First-principles data

At the GFN1-xTB (tight binding) level, zinc-blende AlAs (-1.5% isotropic strain within the (001) plane) shows an energy difference ΔE with respect to the unstrained lattice of 2.448 meV atom⁻¹ and a half-trace of the in-plane stress tensor (compression negative) of -1.253 GPa. According to PBE+D3(BJ), α-Bi2SeO5 (+1.6% isotropic strain within the (001) plane) has an energy difference ΔE with respect to the unstrained lattice of 1.935 meV atom⁻¹ and a half-trace of the in-plane stress tensor (compression negative) of 1.154 GPa. At the CHGNet 0.3.0+D3(BJ) (machine-learned potential) level, anatase (TiO2) (-3% isotropic strain within the (001) plane) shows an energy difference ΔE with respect to the unstrained lattice of 15.31 meV atom⁻¹ and a half-trace of the in-plane stress tensor (compression negative) of -6.878 GPa. According to PBEsol, KLiBi2O6 in R32 (-3% uniaxial strain along [1-100], other dimensions held) has an energy difference ΔE with respect to the unstrained lattice of -7.705 meV atom⁻¹ and a σ (uniaxial, tension positive) of -4.356 GPa. At the CHGNet 0.3.0 (machine-learned potential) level, cubic CsPbBr3 in Pm-3m (+1% uniaxial strain along [110]) shows an energy difference ΔE with respect to the unstrained lattice of 0.078 meV atom⁻¹ and a σ (uniaxial, tension positive) of 0.053 GPa. According to PBE, NaLiTa2O6 in R32 (+3% uniaxial strain parallel to [1-100]) has an energy difference ΔE with respect to the unstrained lattice of 6.773 meV atom⁻¹ and a σ (uniaxial, tension positive) of 6.125 GPa. At the SevenNet-0 (machine-learned potential) level, MgZnSn2O6 in R3 (+1% isotropic strain within the (11-20) plane) shows an energy difference ΔE with respect to the unstrained lattice of 1.590 meV atom⁻¹ and a half-trace of the in-plane stress tensor (compression negative) of 2.118 GPa. According to PET-OMat-S (machine-learned potential), W2N in P-31m (biaxially strained by +2% in the (0001) plane, cell otherwise fixed) has an energy difference ΔE with respect to the unstrained lattice of 19.77 meV atom⁻¹ and a half-trace of the in-plane stress tensor (compression negative) of 11.91 GPa. According to MACE-MPA-0 (machine-learned potential), CsGaRe2O6 in P4/mmm (+3.38% [100]/[001] shear strain) has an energy difference ΔE with respect to the unstrained lattice of 2.285 meV atom⁻¹ and a shear stress σs of 1.560 GPa. At the PET-OMAD-S (machine-learned potential) level, SiGe5N8 in Pm (+3% isotropic strain within the (001) plane) shows an energy difference ΔE with respect to the unstrained lattice of 22.76 meV atom⁻¹ and a half-trace of the in-plane stress tensor (compression negative) of 9.758 GPa. At the MACE-MPA-0 (machine-learned potential) level, V5B2Si T2 phase (-1% uniaxial strain parallel to [001]) shows an energy difference ΔE with respect to the unstrained lattice of 1.186 meV atom⁻¹ and a σ (uniaxial, tension positive) of -3.366 GPa. At the PBE level, Zn2SSe in P63mc (+1% isotropic strain within the (0001) plane) shows an energy difference ΔE with respect to the unstrained lattice of 1.615 meV atom⁻¹ and a half-trace of the in-plane stress tensor (compression negative) of 1.269 GPa. At the PET-OMat-S (machine-learned potential) level, Sc3In2Al3N8 in C2/m (+3.38% [100]/[010] shear strain) shows an energy difference ΔE with respect to the unstrained lattice of 6.036 meV atom⁻¹ and a shear stress σs of 5.295 GPa. According to PBEsol, sinoite (Si2N2O) (-4.5% isotropic strain within the (001) plane) has an energy difference ΔE with respect to the unstrained lattice of 42.95 meV atom⁻¹ and a half-trace of the in-plane stress tensor (compression negative) of -12.11 GPa. At the PBEsol level, quartz (SiO2) in P3121 (+2.25% isotropic strain within the (0001) plane) shows an energy difference ΔE with respect to the unstrained lattice of 2.154 meV atom⁻¹ and a half-trace of the in-plane stress tensor (compression negative) of 1.547 GPa. According to PET-OMat-S+D3(BJ) (machine-learned potential), Mg7SeTe6 in R-3m (biaxially strained by +2.4% in the (0001) plane, cell otherwise fixed) has an energy difference ΔE with respect to the unstrained lattice of 10.79 meV atom⁻¹ and a half-trace of the in-plane stress tensor (compression negative) of 2.832 GPa. According to EAM (force field), Co4Ni3Cu in Pmmm (+1.5% uniaxial strain along [010]) has an energy difference ΔE with respect to the unstrained lattice of 0.853 meV atom⁻¹ and a σ (uniaxial, tension positive) of 1.676 GPa. At the PBEsol level, InGa2AlSb4 in Pmm2 (-2.4% isotropic strain within the (001) plane) shows an energy difference ΔE with respect to the unstrained lattice of 8.855 meV atom⁻¹ and a half-trace of the in-plane stress tensor (compression negative) of -1.983 GPa. At the PET-MAD-S 1.6 (machine-learned potential) level, pre-perovskite PbTiO3 in I4/m (+1% uniaxial strain parallel to [001]) shows an energy difference ΔE with respect to the unstrained lattice of 0.740 meV atom⁻¹ and a σ (uniaxial, tension positive) of 1.579 GPa. According to rigid-ion Morse (force field), α-LiAlO2 (+1% uniaxial strain parallel to [0001]) has an energy difference ΔE with respect to the unstrained lattice of 0.614 meV atom⁻¹ and a σ (uniaxial, tension positive) of 2.463 GPa. According to PBE, NaH6TeO6F in R3 (-1.6% uniaxial strain along [0001]) has an energy difference ΔE with respect to the unstrained lattice of 0.493 meV atom⁻¹ and a σ (uniaxial, tension positive) of -0.858 GPa. According to r2SCAN, wurtzite BN (+3% strain along [0001], no Poisson relaxation) has an energy difference ΔE with respect to the unstrained lattice of 16.23 meV atom⁻¹ and a σ (uniaxial, tension positive) of 28.11 GPa. According to PBE+D3(BJ), BiSbTe3 in R3m (-0.75% uniaxial strain parallel to [1-100]) has an energy difference ΔE with respect to the unstrained lattice of 0.286 meV atom⁻¹ and a σ (uniaxial, tension positive) of -0.372 GPa. At the PBEsol level, WTi3O8 in P2/m (+1.5% [010]/[001] shear strain) shows an energy difference ΔE with respect to the unstrained lattice of 0.823 meV atom⁻¹ and a shear stress σs of 1.651 GPa. At the MACE-MPA-0 (machine-learned potential) level, InGaAlP3 in Cm (-1.6% isotropic strain within the (100) plane) shows an energy difference ΔE with respect to the unstrained lattice of 5.741 meV atom⁻¹ and a half-trace of the in-plane stress tensor (compression negative) of -2.539 GPa. At the GFN1-xTB (tight binding) level, SiSn in F-43m (+2% uniaxial strain along [111]) shows an energy difference ΔE with respect to the unstrained lattice of 2.666 meV atom⁻¹ and a σ (uniaxial, tension positive) of 1.617 GPa. According to PBEsol, InGaN2 in P3m1 (+1% uniaxial strain parallel to [0001]) has an energy difference ΔE with respect to the unstrained lattice of 0.919 meV atom⁻¹ and a σ (uniaxial, tension positive) of 2.683 GPa. According to r2SCAN, SrPbTi2O6 in Pmm2 (+1.5% [001]/[100] shear strain) has an energy difference ΔE with respect to the unstrained lattice of 0.637 meV atom⁻¹ and a shear stress σs of 1.107 GPa. At the PBEsol level, FeMg3S8 in R-3 (-1.5% isotropic strain within the (11-20) plane) shows an energy difference ΔE with respect to the unstrained lattice of 4.178 meV atom⁻¹ and a half-trace of the in-plane stress tensor (compression negative) of -2.604 GPa. At the GFN1-xTB (tight binding) level, rock-salt TiN (-3.6% strain along [111], no Poisson relaxation) shows an energy difference ΔE with respect to the unstrained lattice of 13.62 meV atom⁻¹ and a σ (uniaxial, tension positive) of -14.74 GPa. At the LDA level, YBiTe3 in R3m (+1.6% biaxial strain in the (0001) plane) shows an energy difference ΔE with respect to the unstrained lattice of 3.133 meV atom⁻¹ and a half-trace of the in-plane stress tensor (compression negative) of 1.078 GPa. At the PET-OMAD-S+D3(BJ) (machine-learned potential) level, WS2 in P63/mmc (+2% uniaxial strain along [11-20]) shows an energy difference ΔE with respect to the unstrained lattice of 4.766 meV atom⁻¹ and a σ (uniaxial, tension positive) of 4.643 GPa.